DFT results

Crystal	Case	Functional	Remark	Segregation energy from the film's middle (negative if favorable) [eV per Dy]
slab model of the monoclinic HfO2 (-111) surface (P21/c, free-standing, 6 cation layers)	clean surfaces, 2 Dy substituting for Hf and 1 O vacancy per 44 Å² cell, dopants in the surface cation layer	r2SCAN+rVV10	this method missed its lab check	-1.205